Computed values

Q: What does harmonic transition-state theory on optB88-vdW//rev-vdW-DF2 give for the dissociation of adsorbed CH3C(C)N into adsorbed CH3CC and N on Mo(321) (remark: the same calculation in rev-vdW-DF2 missed its lab check on barriers)?
A: The log10 kf(200 °C) in s⁻¹ is 3.8, the log10 kf(300 °C) in s⁻¹ is 5.4, the log10 kf(400 °C) in s⁻¹ is 6.5 and the log10 of the site-normalized backward rate constant in s⁻¹ at unit coverages, 300 °C is -2.0.

Q: What does harmonic transition-state theory on r2SCAN+rVV10//rev-vdW-DF2 give for the reaction Ru(C2H5)Cp(CO)2* + O* → Ru(CH3CH)Cp(CO)2* + OH* on Ru(0001) (remark: the same calculation in rev-vdW-DF2 missed its lab check on barriers)?
A: The log10 of the forward reaction rate per site in s⁻¹ at unit coverages and 200 °C is 0.0, the log10 of the forward reaction rate per site in s⁻¹ at unit coverages and 300 °C is 2.3, the log10 of the forward reaction rate per site in s⁻¹ at unit coverages and 400 °C is 3.9 and the log10 of the site-normalized backward rate constant in s⁻¹ at unit coverages, 300 °C is 1.4.

Task: estimate the harmonic transition-state theory on rev-vdW-DF2 result for the reaction C6H6* → CHCHCHCHCHCH* on Rh(111) (remark: this method missed its lab check on barriers).
Answer: log10 kf(200 °C) in s⁻¹ -1.5, log10 kf(300 °C) in s⁻¹ 1.1, log10 kf(400 °C) in s⁻¹ 3.0, log10(k_−1/s⁻¹), reverse step, T = 300 °C 7.8 and log10 of the reactive uptake coefficient per gas-surface collision at T = 300 °C 0.0